Computed values

Crystal  System  Method  Remark  Core-level Si 2p binding-energy shift (relative to the same atom without the defect) [eV]
(001)Si/SiO2 structure (model no. 2)  Si atom (bonded to 1 H at 1.48 Å, 1 O at 1.62 Å and 2 Si at 2.30 to 2.31 Å; bonded to the added H; 2.3 Å into the Si from the interface) at a regular Si-Si bond with added H (charge 0; spin moment 1 μB; 1.8 Å into the Si from the interface) in a stack  r²SCAN ΔSCF on HSE06 geometries  atoms' shifts narrowly missed their lab check; one small model of the interface; the mean of any spin-split line; atoms move off their sites; the passivant doesn't stay bonded at the defect; the named bond stays whole, and another breaks; the frozen core made Si's shifts 12% too large in test molecules  -0.36